{"formula": "sapphire (Al2O3)", "case": "substitutional Si on the Al site complexed with substitutional C on the Al site, charge -1, spin 1/2, about C1 symmetry, nucleus: Al with 6 O at 1.83 to 2.10 Å, 3.13 Å from the atom with the most spin", "xc": "DD-PBE0 on HSE06 geometries", "remark": "the isotropic part lacks core polarization", "isotropic component of the aluminum-27 hyperfine interaction [MHz]": 12.4, "axial part b of the aluminum-27 hyperfine interaction (A∥ = A_iso + 2b) [MHz]": 1.45}
{"formula": "Zr in place of one Ni atom in the top plane of the ferromagnetic Ni(111) surface", "xc": "rev-vdW-DF2", "Δz of Zr from the topmost clean-surface atoms (positive outward) [Å]": 0.45, "Zr displacement from the ideal lattice site [Å]": 0.45, "shortest d(Zr–Ni) [Å]": 2.55, "partial charge on Zr from Bader analysis [e]": 1.36, "change in the slab's magnetic moment [μ_B]": -3.6, "maximum host-atom displacement [Å]": 0.05}